{"compound": "CsCl-type LiAg(211)", "space_group": "Pm-3m, No. 221", "method": "r2SCAN", "work function [eV]": 3.2}